Formula & Space group & Case & Method & Remark & Highest zone-center phonon frequency [cm⁻¹] \\
\hline
hexagonal CdPbSSe & P6$_{3}$mc & external pressure of 1 GPa & rVV10 & without LO-TO splitting & 217 \\
tetragonal Zr$_{8}$Co$_{2}$NiPt intermetallic & P422 & - & DFT-PBEsol & without LO-TO splitting & 212 \\
tetragonal Ti$_{2}$Au intermetallic & I4/mmm & - & AM05 & without LO-TO splitting & 308 \\
orthorhombic La$_{4}$CS$_{2}$ & Cmmm & - & DFT-PBEsol & without LO-TO splitting & 349 \\
Cs4TlCl5 & I4 & -2.4% uniaxial strain along [100] & DFT (r2SCAN) & without LO-TO splitting & 131 \\
rhombohedral InB$_{4}$P$_{3}$As$_{2}$ & R3m & external pressure of 6 GPa & DFT-PBEsol & without LO-TO splitting & 791 \\
hexagonal zirconium niobium nitride ZrNbN$_{2}$ & P$\bar{6}$ & - & PET-MAD-S 1.6 (machine-learned potential) & without LO-TO splitting & 675 \\
tetragonal FeCoNi intermetallic & I4mm & - & DFT-PBEsol & without LO-TO splitting & 278 \\